- SiCH3* → CH3* + Si* on Mo(110) precovered with 12.5 C/nm², 1.12 nm² cell: RPBE//rev-vdW-DF2 (remark: the layer has a lower arrangement that the search missed; the barrier may be too high, as the path starts above the reactants' lowest state; the surface itself rearranges; counts from the reactant's rearranged layer; the top may be too high, as its layer is in a higher form than the reactant's; may include a further rebuilding of the surface; the barrier may be too low, as DFT didn't follow the whole path) transition-state energy relative to that on the clean surface, both referenced to the gas phase 0.56 eV
- the reaction MoCl5* → MoCl4* + Cl* on Si-terminated tetragonal MoSi2(112) precovered with 19.4 Mo per nm², 1.24 nm² cell: r2SCAN+rVV10//rev-vdW-DF2 (remark: the same calculation in rev-vdW-DF2 missed its lab check on clean surfaces' barriers; the saddle has no imaginary mode on a rigid slab; the clean surface's value is doubtful; further bonds break past the saddle) transition-state energy relative to that on the clean surface, both referenced to the gas phase -4.91 eV
- the reaction Ru(PF3)5* → Ru(PF3)4* + PF3* on Ru(0001) precovered with 2.5 I per nm², 1.59 nm² cell: optB88-vdW//rev-vdW-DF2 (remark: the same calculation in rev-vdW-DF2 missed its lab check on clean surfaces' barriers; the layer has a lower arrangement that the search missed; the search may have missed a lower arrangement of the layer; the saddle is mainly another motion than the bond's breaking; a reactant or product has no intact minimum; the clean surface's value is doubtful; further bonds break past the saddle) transition-state energy relative to that on the clean surface, both referenced to the gas phase -0.13 eV
- CH3OH* + Cl* → CH3O* + HCl* on Ir(111) (7.8 Cl/nm² precoverage), 1.03 nm² cell: RPBE//rev-vdW-DF2 (remark: the barrier may be too high, as the path starts above the reactants' lowest state; the layer rearranges into a higher form than its reference, and a lower one may exist; the search may have missed a lower arrangement of the layer; it binds differently on the clean surface) transition-state energy relative to that on the clean surface, both referenced to the gas phase 1.19 eV